Computed values

Task: estimate the r2SCAN+rVV10 result for the band of the rock of CH3 bonded to C (mixed with the rock of CH2 bonded to C and O; the highest in wavenumber of 3 such; 3 modes per cell) at the reacting site after the step O-H* + Si(OEt)4 → O-Si(OEt)3* + EtOH on amorphous InGaZnO₄ with 6.9 OH/nm² (1.2 nm² supercell) (remark: such values missed their lab check in r2SCAN+rVV10; one small patch, and a learned potential made the glass; the product may have lower forms).
Answer: ω_harm (intensity-weighted mean) 1183 cm⁻¹

Q: What does RPBE + harmonic transition-state theory on rescaled r2SCAN geometries and vibrations give for interstitial F (Fᵢ) diffusion in MoC in P6̄m2 (F kicks out C and occupies its site en route, direction of slowest transport, parallel to the (001) plane) (remark: not checked against measurements; most of the impurity would be trapped at vacancies, so a measured diffusivity would be lower)?
A: The log₁₀ D (D in m²/s) at 100 °C is -39.4, the log₁₀ D (D in m²/s) at 400 °C is -24.9, the log₁₀ D (D in m²/s) at 800 °C is -18.1, the activation energy for diffusion from the Arrhenius slope at 400 °C is 2.41 eV and the log10 of the diffusion pre-exponential factor D_0 (m²/s) at 400 °C is -6.8.

Q: What does ωB97M-V/SMD//B3LYP-D4 with no outer waters and a literature proton hydration energy give for the loss of H⁺ from the neutral complex [TiO(H₃SiO₄)₂(H₂O)₃] to give [Ti(H₃SiO₄)₂(OH)₃(H₂O)]⁻ in water (ligand, in any protonation state: silicate) (remark: this method missed its lab check; the method's mean absolute error on like measurements is 4.1 log units)?
A: The acid dissociation constant (pKa) at 25 °C is 3.9 and the standard Gibbs free energy of reaction at 25 °C is 22.0 kJ/mol.

Task: estimate the RPBE//r2SCAN+rVV10 result for the removal of one surface atom as GeF2(g) on partially F-substituted Ge(100)-(2×1):H (one H per dimer atom, 1.6 H nm⁻² exchanged for F) (surface unit cell of 1.28 nm²) (remark: not checked against measurements; an upper bound).
Answer: ΔE_rem (minimum over sites found, any ligands supplied by the surface) 2.76 eV

Task: estimate the optB88-vdW//rev-vdW-DF2 result for the reaction HMe-amd* → Me-amd* + H* on Ni/Si-terminated NiSi(010) (axes b < a < c) (HMe-amd: N,N'-dimethylacetamidine, Me-amd: N,N'-dimethylacetamidinate) (remark: the same calculation in rev-vdW-DF2 missed its lab check).
Answer: E_TS − E_IS, with the adsorbed reactant as initial state 0.91 eV and transition-state energy referenced to the vapour-phase reactant -1.43 eV

Q: What does HSE06 (partly with r2SCAN force constants) + T-matrix and Boltzmann transport give for Cr on Zn's site in wurtzite ZnO in P63mc (charge +1, 3 unpaired electrons, no free-carrier scattering, 1e20 defects/cm³) (remark: the same calculation in r2SCAN missed its lab check on dopants that give free carriers; the defect's scattering is probably a little low; leaves out scattering by the defect's spin or reorientation)?
A: The defect contribution to the mean phonon scattering rate at 1.5 THz is 8.8 ns⁻¹, the defect contribution to the mean phonon scattering rate at 2 THz is 30 ns⁻¹, the defect contribution to the mean phonon scattering rate at 3 THz is 29 ns⁻¹ and the defect contribution to the mean phonon scattering rate at 4 THz is 19 ns⁻¹.

Q: What does r2SCAN+rVV10//rev-vdW-DF2 give for the reaction CH3CH2I* → CH3CHI* + H* on Ru(0001) precovered with 1.3 dmpd per nm² (1.59 nm² cell, dmpd: 2,4-dimethylpentadienyl) (remark: the same calculation in rev-vdW-DF2 missed its lab check on clean surfaces' barriers; only an estimate, as no saddle converged; the clean surface's cell may differ in width; the clean surface's value is doubtful; further bonds break past the saddle)?
A: The TS energy shift, covered minus clean surface, gas-referenced is 0.96 eV.

Q: What does LAK ΔSCF on r2SCAN geometries give for an O atom (neighbours Ga at 1.88 Å (which has 4 O), Ga at 1.88 Å (4 O), Ga at 1.94 Å (4 O); 2.22 Å from the defect) at an O vacancy (charge +2; the missing O was bonded to 2 In and 2 Ga; nearest metals Ga at 1.7 Å, Ga at 2.2 Å, In at 2.5 Å, In at 2.9 Å and Ga at 3.1 Å) in amorphous In-Ga-O with In:Ga = 1:5 (remark: not checked against measurements; a learned potential made the glass; includes a lasting rearrangement of the glass; without the cell's charged background, about 0.2 eV higher per unit of positive charge)?
A: The O 1s chemical shift in binding energy, referenced to the average of all O sites in the defect-free film is 1.13 eV.

Task: estimate the r²SCAN result for a freestanding (110) thin film (t = 1.14 nm) of Cu in Fm3̄m (thickness: 9 atomic layers, top-side adsorbate: ordered H at 5.5 atoms/nm², temperature: 300 K, transport direction: [11̄0]) (remark: not checked against measurements).
Answer: width-normalized ballistic conductance 10.9 G₀/nm, ballistic conductance per unit area 0.745 ×10¹⁵ S/m², bulk-normalized ballistic conductance per area 0.634, ratio of electrical conductivity to that of the bulk for a common constant relaxation time 0.396 and ballistic conductance normalized to the clean-film value in the same crystallographic direction 0.637

Q: What does harmonic transition-state theory on r2SCAN+rVV10//rev-vdW-DF2 give for the TaN(101̄1) surface reaction Ta(CH₃O)₂(NH₂)* → Ta(CH₃O)₂(NH)* + H* (ε phase, N-terminated slab) (remark: the same calculation in rev-vdW-DF2 missed its lab check on barriers; the barrier may be too low, as DFT didn't follow the whole path)?
A: The lg(k_fwd/s⁻¹) at 200 °C is 8.6, the lg(k_fwd/s⁻¹) at 300 °C is 9.5, the lg(k_fwd/s⁻¹) at 400 °C is 10.2 and the log10 k_b (s⁻¹ per site, unit coverages) at 300 °C is -5.6.

Q: What does ωB97M-V//ωB97X-D3(BJ) give for the gas-phase dissociative ionization e⁻ + YCl₃(thf) → YCl₃ + THF⁺ + 2 e⁻ (thf: tetrahydrofuran) (remark: not checked against measurements)?
A: The thermochemical threshold E_th(0 K) is 10.82 eV.

Q: What does LAK on r2SCAN geometries give for an O atom (bonded to 1 In, 1 Ga and 2 Zn; 3.40 Å from the defect) at an O vacancy with one H 2.8 Å away (charge -1; as H on metal; the missing O was bonded to 3 In; the metals nearest to the vacant site are In at 1.6 Å, In at 1.8 Å, In at 2.3 Å, In at 3.2 Å and Ga at 3.6 Å) in amorphous multicomponent oxide with In, Ga and Zn cations in a mole ratio of 3:1:1 (remark: such values missed their lab check; a learned potential made the glass; it may ionize in a larger cell; metals trap two of the electrons, and in HSE06 such forms are almost never as stable as charge +1)?
A: The nuclear quadrupole coupling constant C_Q of ¹⁷O is 2.21 MHz.

Task: estimate the r2SCAN ΔSCF on HSE06 geometries result for an added N atom (bonded to 2 Al at 1.86 to 1.91 Å, 1 Ga at 1.95 Å and 1 Zn at 1.99 Å; 1.3 Å into the amorphous Al2O3 from the interface) at an O vacancy with 2 N in place of 2 O beside it (charge +2; 1.2 Å into the amorphous Al2O3 from the interface) in a stack of amorphous Al₂O₃ on an amorphous InGaZn₄O₇ substrate (remark: atoms' shifts narrowly missed their lab check; one small model of the interface; includes a wider rearrangement of the stack).
Answer: core-level N 1s binding energy (on a scale that puts the mean O 1s line of the amorphous Al2O3 at 531 eV, calibrated to one measured line of each element) 397.22 eV

Q: What does r2SCAN+rVV10 with HSE06 band edges give for a substitutional Be impurity at the Zn site (Be_{Zn}) in ordered Mg₀.₅Zn₀.₅Se in P4̄m2 (ordered alloy)?
A: The only stable charge state q is 0.00 e.

Q: What does r2SCAN+rVV10 with HSE06 band edges give for interstitial Ni (Niᵢ) in ordered AlSb₀.₇₅As₀.₂₅ in P4̄3m (ordered alloy) (remark: a lower state may be missing; spin-orbit coupling matters here, and is left out; less sure for a partly filled d or f shell; a charge may not be stable)?
A: The (2+/+) defect level above the top of the valence band is 0.10 eV, the (2+/+) defect level below the bottom of the conduction band is 1.32 eV, the (+/0) defect level above the top of the valence band is 0.29 eV and the (+/0) defect level below the bottom of the conduction band is 1.14 eV.

Task: estimate the HSE result for an In atom (bonded to 5 O at 2.03 to 2.29 Å; 2.7 Å from the defect's centre; 1.3 Å into the amorphous InGaZnO4 from the interface) at an O vacancy (charge +2; 2.4 Å into the amorphous InGaZnO4 from the interface) in a stack of amorphous HfO2 on amorphous InGaZnO4 (remark: one small model of the interface; includes a wider rearrangement of the stack; atoms move off their sites).
Answer: ground-state intrinsic atomic orbital (IAO) charge on the indium atom 1.17 e

Q: What does r2SCAN on HSE06 geometries give for a substitutional Sc impurity at the Al site (Sc_{Al}) in corundum (Al₂O₃) (charge -1, spin 1/2, about C1 symmetry, nucleus: Sc with 6 O at 2.04 to 2.19 Å, part of the defect and with the most spin) (remark: not checked against measurements)?
A: The ⁴⁵Sc quadrupolar coupling constant C_Q is 7.97 MHz.

Q: What does r2SCAN ΔSCF give for an In atom (neighbours O at 2.06, 2.13, 2.27 and 2.30 Å; H at 1.82 Å; nearest metal Zn at 3.29 Å; 1.82 Å from the defect) at an O vacancy holding one H (charge -1; as H on metal; the missing O was bonded to 4 In; nearest metals In at 2.0 Å, In at 2.2 Å, In at 2.3 Å, In at 2.4 Å and Zn at 3.3 Å) in amorphous In-Zn-O with In:Zn = 5:1 (remark: not checked against measurements; a learned potential made the glass; it may ionize in a larger cell; metals trap two of the electrons, and in HSE06 such forms are almost never as stable as charge +1; without the cell's charged background, about 0.2 eV higher per unit of positive charge)?
A: The In 3d chemical shift in binding energy, referenced to the average of all In sites in the defect-free film is 0.18 eV.

Task: estimate the r2SCAN on HSE06 geometries result for interstitial F paired with a substitutional vanadium impurity at the Si site in 4H-SiC (4H polytype, charge -1, spin 1/2, on the hexagonal site of Si, about Cs symmetry, nucleus: C with 3 Si at 1.85 to 1.87 Å and 1 V at 1.99 Å, 1.99 Å from the atom with the most spin).
Answer: net unpaired spin inside the atomic Voronoi polyhedron 0.001 electrons

Task: estimate the r²SCAN result for InGaZnO₄:W (R3m) at a doping concentration of 4.9×10²⁰ cm⁻³ (4% of Ga replaced) (Ga–Zn layer-segregated crystal, periodically repeated neutral dopant, fixed undoped r2SCAN cell, 3m-symmetric site, no spin–orbit coupling) (remark: the same calculation in HSE06 missed its lab check; another form is close in energy, and other methods may prefer it).
Answer: Fermi level position above the VBM 2.545 eV, blue shift of the absorption edge 0.801 eV, optical (conductivity) effective mass of electrons 0.359 m₀ and bare free-carrier plasmon energy 1.37 eV

Task: estimate the PBEsol on HSE06 geometries result for a substitutional Tc impurity at the Si site (Tc_{Si}) in zinc blende Si₀.₅Ge₀.₅ in F4̄3m (an ordered alloy, charge 0, spin 1/2, about D2d symmetry, nucleus: Si with 4 Ge at 2.40 Å, 7.84 Å from the atom with the most spin, mean of 4 alike) (remark: another electronic state than HSE06's; not a gapped ground state in this method).
Answer: net unpaired spin inside the atomic Voronoi polyhedron 0.004 electrons

Q: What does binary-encounter-Bethe (BEB) theory on G0W0 levels//ωB97X-D3(BJ) give for gaseous CoCl2(thf) (name: dichloro(tetrahydrofuran)cobalt) (remark: not checked against measurements)?
A: The Maxwell-averaged electron ionisation rate coefficient ⟨σv⟩ at T_e = 2 eV is 4.2e-16 m³/s, the Maxwell-averaged electron ionisation rate coefficient ⟨σv⟩ at T_e = 3 eV is 3.7e-15 m³/s, the Maxwell-averaged electron ionisation rate coefficient ⟨σv⟩ at T_e = 5 eV is 2.6e-14 m³/s and the Maxwell-averaged electron ionisation rate coefficient ⟨σv⟩ at T_e = 10 eV is 1.4e-13 m³/s.

Q: What does LAK on r2SCAN geometries give for an O atom (bonded to 2 Ga and 1 Zn; 2.90 Å from the defect) at an O vacancy holding one H (charge +1; as H on metal; the missing O was bonded to 2 Ga and 1 Zn; nearest metals Ga at 1.8 Å, Zn at 2.1 Å, Ga at 2.8 Å, Zn at 2.9 Å and Ga at 3.2 Å) in amorphous Ga-Zn-O with Ga:Zn = 1:1 (remark: such values missed their lab check; a learned potential made the glass)?
A: The nuclear quadrupole coupling constant C_Q of ¹⁷O is 5.65 MHz.

Task: estimate the HSE06 ΔSCF on r2SCAN geometries result for substitutional S paired with substitutional O (S_{C}–O_{C}) in cubic diamond (C) (charge +2, atom: S with 3 C at 1.68 Å and 1 O at 2.17 Å, part of the defect) (remark: such values missed their lab check, which had only other elements; one k-point can split like atoms by about 0.3 eV).
Answer: S 2p binding energy minus that of sulfur substituting for carbon in charge state +2 -2.83 eV

Task: estimate the r2SCAN+rVV10//rev-vdW-DF2 result for the reaction Rh(EtCp)(cod)* → Rh(EtCp)* + cod* on Rh(211) (cod: 1,5-cyclooctadiene) (remark: the same calculation in rev-vdW-DF2 missed its lab check; an adsorbate's ring lies on the surface, and has nearly left its metal; the barrier may be far too high, as the path may not begin at the reactant's lowest pose; DFT didn't follow the whole path; the slab's lower magnetic state isn't used).
Answer: E_TS − E_IS, with the adsorbed reactant as initial state 0.47 eV

Task: estimate the RPBE//rev-vdW-DF2 result for Mo(CH2CHCH2)Cp(CO)2 adsorbed on Mo(110) precovered with 9.1 O per nm² (1.75 nm² surface supercell) (remark: the same calculation in rev-vdW-DF2 missed its lab check on clean surfaces).
Answer: adsorption energy (negative values indicate binding) -0.11 eV

Q: What does HSE give for Ge on B's site in cubic BAs in F-43m (in its lowest form at each charge) (remark: not checked against measurements)?
A: The Ω_rel at q = 0 is 15.5 Å3, the rate of change of formation energy with (001) in-plane biaxial tensile strain at charge 0 is -215 meV/% and the dE_f/dε (uniaxial stress ∥ [110], tensile ε > 0, q = 0) is -106 meV/%.

Q: What does HSE give for O on N's site next to S on N's site in BN in F-43m (charge +1, spin 1/2, about Cs symmetry, nucleus: B with 3 N at 1.53 to 1.54 Å and 1 S at 1.78 Å, 2.66 Å from the atom with the most spin) (remark: this charge is never the stable one)?
A: The e²qQ/h for ¹¹B is 0.79 MHz, the EFG asymmetry (V_xx − V_yy)/V_zz is 0.22, the net unpaired spin inside the atomic Voronoi polyhedron is 0.040 electrons, the l = 0 projected spin population in the atom's PAW sphere is 0.005 electrons and the atomic p spin population ρ_p (PAW sphere) is 0.014 electrons.

Task: estimate the binary-encounter-Bethe (BEB) theory on G0W0 levels//ωB97X-D3(BJ) result for gaseous TaBr4 (name: tantalum tetrabromide) (remark: not checked against measurements).
Answer: Maxwell-averaged electron ionisation rate coefficient ⟨σv⟩ at T_e = 2 eV 8.9e-16 m³/s, Maxwell-averaged electron ionisation rate coefficient ⟨σv⟩ at T_e = 3 eV 6.5e-15 m³/s, Maxwell-averaged electron ionisation rate coefficient ⟨σv⟩ at T_e = 5 eV 3.8e-14 m³/s and Maxwell-averaged electron ionisation rate coefficient ⟨σv⟩ at T_e = 10 eV 1.8e-13 m³/s

Q: What does r2SCAN+rVV10 give for an O vacancy near the interface of amorphous HfO₂ on one-layer WSe₂ (interface 1, depth 2.5 Å into a-HfO₂, 3 hafnium neighbors) (remark: one site in one model; shallow levels aren't counted; the defect moves or rebonds away from this site; a lower structure may be missing)?
A: The energetically favored charge state across the whole bandgap of monolayer (ML) WSe₂ is 2 e.

Q: What does r2SCAN ΔSCF on r2SCAN+rVV10 geometries give for a C atom (in C9H17N2Zr; bonded to 3 H and N; C-N 1.46 Å; one of 3 alike) of the adsorbed product of the step O-H* + ZrCp(NMe2)3 → O-Zr(C5H5)(NMe2)2* + HNMe2 on amorphous HfO₂ with 6.7 OH groups/nm² (surface concentration Γ = 0.84 nm⁻²) (remark: not checked against measurements; one small patch, and a learned potential made the glass; the product may have lower forms)?
A: The C 1s core-level shift relative to C bonded to 3 H and N in gas-phase ZrCp(NMe2)3 is -1.14 eV, the initial-state part of the C 1s shift (relative to C bonded to 3 H and N in gaseous ZrCp(NMe2)3) is -0.05 eV and the core-hole screening (final-state) term of the C 1s binding energy shift w.r.t. C with 3 H and one N neighbors in gas-phase CpZr(NMe2)3 is -1.09 eV.

Q: What does r2SCAN-D4/SMD//B3LYP-D4 give for the Si–O scission in Si(OH)₃–OAl(OH)₃⁻ by OH⁻ in aqueous solution (cluster model for Al-bearing silicate) (3 additional explicit water molecules, 1 M etchant, associative mechanism) (remark: this method missed its lab check; continuum solvation is poor at so high a charge; the metal has fewer neighbors than in many solids, so may react far more easily than its film; the metal may hold too few waters; forms with a further bridge, which can be much lower, were left out)?
A: The log10 of the per-bond transition state theory rate in s⁻¹ at 25 °C in 1 M etchant is 1.0.